Calculated properties

(La, Al) co-substituted perovskite SrTiO<sub>3</sub> (1 La on Sr sites and 1 Al on Ti sites per 4 formula units), lowest-energy config. found, film: (001), biaxial strain: +2%, SG P1, axes: pseudocubic with a ≤ b, single domain, const. strain, T = 0 K | PBEsol (remark: the same calculation in r2SCAN+rVV10 missed its lab check; functionals disagree on how polar it is; for one orientation of the dopants; the cell is polar, so this may be a frozen ferroelectric's response; r2SCAN+rVV10 missed a lab check of how strain shifts anatase's soft mode; omits the quantum motion that keeps real SrTiO3 non-polar) | change in out-of-plane polarization from 0 to 1 MV/cm, for the softer sign of the field: 4.87 μC/cm2 | dielectric energy storage density under 1 MV/cm perpendicular to the film for the softer field sign: 2.44 J/cm³